Q: What does r2SCAN meta-GGA give for La4Rh4PbSi3 (I4mm)?
A: The lowest zone-center optical phonon frequency (negative if imaginary) is 67.08 cm⁻¹.

Task: estimate the HSE06 hybrid DFT result for rhombohedral Pb3Mg2S3Se2 (No. 166).
Answer: lowest zone-center optical phonon frequency (negative if imaginary) 34.16 cm⁻¹

Task: estimate the r2SCAN meta-GGA result for trigonal YLa3S6 (No. 156) (under biaxial strain of -1.5% in the (11-20) plane).
Answer: lowest zone-center optical phonon frequency (negative if imaginary) 54.69 cm⁻¹, mean clamped-ion dielectric constant 6.328 and long-wavelength refractive index n∞ averaged over polarisation directions 2.516

Q: What does PET-MAD-S 1.6 (machine-learned potential) give for GeSi7C2 (R3m) (-3% biaxial strain in the (0001) plane, other dimensions held)?
A: The lowest zone-center optical phonon frequency (negative if imaginary) is 77.10 cm⁻¹.